DFT results

Q: What does r²SCAN give for an O atom (bonded to 1 In, 1 Ga and 1 Zn; 3.92 Å from the defect) at interstitial H (charge -1; as a hydroxyl; nearest metals In at 2.5 Å, Zn at 2.6 Å, In at 2.6 Å, Ga at 2.8 Å and Zn at 2.8 Å) in amorphous InGaZnO₄ quenched at 3 K/ps (remark: such values missed their lab check; a learned potential made the glass; it may ionize in a larger cell; metals trap two of the electrons, and in HSE06 such forms are almost never as stable as charge +1)?
A: The C_Q (e²qQ/h) of ¹⁷O is 5.31 MHz and the EFG asymmetry parameter η is 0.71.